crystal  symmetry  functional  depth of the opposite-spin VBM below the overall VBM [eV]  energy of the other spin channel's band edge above the conduction band minimum [eV]
Li4MnTaO6  No. 5  r2SCAN+U  1.82  1.24
Mg30CoCrO32  No. 123  r2SCAN+U  0.78  0.75
Eu3SnI8  R-3m  r2SCAN+rVV10  1.97  0.00
UGeCl6  No. 148  r2SCAN+U  0.89  1.04
RbMn(CN)3  No. 14  r2SCAN  0.73  2.25
Rb2BaOsO4  No. 82  r2SCAN  1.29  0.56
Zn3Ga2Cr12Se24  No. 119  r2SCAN  0.16  0.43
PuI2Cl  No. 71  r2SCAN+rVV10  0.99  1.69
Mg14ZnCrO16  Pmmm  r2SCAN+U  3.44  0.29
ScTaVO6  P42nm  r2SCAN+U  0.65  0.69
V3O5F  No. 2  r2SCAN+U  1.92  1.08
vivianite (Fe3(PO4)2·8H2O)  -  r2SCAN+U+rVV10  0.00  0.01